{"compound": "bare (101̄0) face of beta-Si₃N₄", "system": "C atom (bonded to 3 H and N; one of 2 alike) of intact adsorbed HNMe2, surface coverage 0.76 nm⁻²", "method": "r2SCAN ΔSCF on r2SCAN+rVV10 geometries", "remark": "its lab check passed, but had no case like this; a bond of the surface opens", "core-level C 1s binding energy (from the vacuum level of the adsorbate-free surface, calibrated to one measured line) [eV]": 292.75}
{"compound": "Si segregant at the Σ11 (332)[11̄0] STGB in fcc Cu", "system": "solute on the Cu site 3.3 Å away from the interface plane, boundary area of 1.20 nm² per solute atom", "method": "r²SCAN", "remark": "this method missed its lab check", "segregation energy from a substitutional site in bulk Cu (negative if bound) [eV]": 0.02}
{"compound": "4H-SiC(0001) slab whose top Si atoms each carry one OH", "system": "ordered monolayer of the silanetriol C7H10O3Si (O-H* + R-Si(OH)3 → O-Si(OH)2R* + H2O, R = benzyl), Γ = 4.07 molecules nm⁻², 2/cell", "method": "rev-vdW-DF2", "remark": "this kind of calculation missed its lab check; on the hexagonally stacked one of this polytype's two terraces; the silanes aren't cross-linked", "monolayer thickness (from the uncoated surface's top atom to the molecules', not counting H) [Å]": 6.9}
{"compound": "reaction of H₃PO₄ with AlCl₂(H₂O)–NH₂ (model compound for AlN) that cleaves the Al–N linkage in aqueous solution", "system": "microsolvated by 3 extra waters, 1 mol/L etchant, metal binds the entering ligand first", "method": "PBE0-D3(BJ)/SMD//B3LYP-D4", "remark": "this method missed its lab check; includes the metal's uptake of water; the metal may hold too few waters", "Gibbs energy of the reactant complex relative to the separated reactants (25 °C) [kJ/mol]": -20.0, "Gibbs energy of the first transition state relative to the separated reactants (Al-O forms, 25 °C) [kJ/mol]": 13.8, "Gibbs energy of the first intermediate relative to the separated reactants (with the bond whole and a new group other than water on the metal, 25 °C) [kJ/mol]": 2.5, "Gibbs energy of the second transition state relative to the separated reactants (3 H transfers, 25 °C) [kJ/mol]": 1.0, "Gibbs energy of the second intermediate relative to the separated reactants (with the bond whole and a new group other than water on the metal, 25 °C) [kJ/mol]": -42.6, "Gibbs energy of the third transition state relative to the separated reactants (Al-N breaks and H transfer, 25 °C) [kJ/mol]": 20.5}
{"compound": "α-cristobalite SiO₂(101) surface with 4.9 single silanol groups per nm²", "system": "band of the bend of CH bonded to two C and Hf (mixed with the C-C stretch of CH bonded to two C and Hf; the 3rd highest in wavenumber of 6 such; 2 modes per cell) at the reacting site before the step O-Hf(C5H5)(NMe2)(OH)* + H2O → O-Hf(C5H5)(OH)2* + HNMe2 (earlier: HfCp(NMe2)3 binds at O-H and loses NMe2 as HNMe2, then H2O replaces the grafted group's NMe2 with OH, releasing HNMe2), supercell cross-section 1.6 nm²", "method": "GGA-PBEsol", "remark": "not checked against measurements; rough, from few k-points", "infrared intensity (per cell, summed over both in-plane directions) [km/mol]": 2.2}
{"compound": "elementary step SiH₃Cl* → SiH₃* + Cl* on CoSi(100) (Co/Si termination, PF₃ precoverage 4.3 nm⁻²)", "system": "cell cross-section 1.17 nm^2", "method": "optB88-vdW//rev-vdW-DF2", "remark": "the same calculation in rev-vdW-DF2 missed its lab check on clean surfaces' barriers", "reverse activation barrier from the separately adsorbed products [eV]": 0.87, "energy of the transition state relative to the gas-phase reactant [eV]": -0.31, "energy of the transition state less that on the clean surface, both relative to the gas [eV]": 0.80}
{"compound": "amorphous oxide of In and Zn in the atomic ratio 2:1", "system": "In atom (bonded to 5 O; to 6 O without the defect; 2.12 Å from the defect) at an O vacancy (charge 0; the missing O was bonded to 3 In and 1 Zn; nearest metals In at 1.6 Å, In at 2.1 Å, In at 2.4 Å, Zn at 2.7 Å and In at 3.7 Å)", "method": "LAK on r2SCAN geometries", "remark": "such values missed their lab check, which had only other elements; a learned potential made the glass; it may ionize in a larger cell", "quadrupole coupling C_Q of ¹¹⁵In [MHz]": 184}
{"compound": "amorphous oxide of Ga and Zn in the atomic ratio 5:1", "system": "O atom (bonded to 3 Ga; 3.00 Å from the defect) at an O vacancy (charge 0; the missing O was bonded to 3 Ga; nearest metals Ga at 1.5 Å, Ga at 1.6 Å, Ga at 2.2 Å, Ga at 3.1 Å and Zn at 3.5 Å)", "method": "r²SCAN", "remark": "such values missed their lab check; a learned potential made the glass", "quadrupole coupling C_Q of ¹⁷O [MHz]": 3.83, "field-gradient asymmetry η": 0.51}